Calculated properties

According to HSE06, lithium replacing molybdenum in 3R-MoS2 has a shortest Li–S separation, defect charge 0 of 2.47 Å, a Li displacement from the ideal lattice site, charge state 0 of 0.06 Å, a shortest Li–S separation, defect charge -1 of 2.47 Å, a Li displacement from the ideal lattice site, charge state -1 of 0.02 Å, a shortest Li–S separation, defect charge -2 of 2.46 Å and a Li displacement from the ideal lattice site, charge state -2 of 0.04 Å.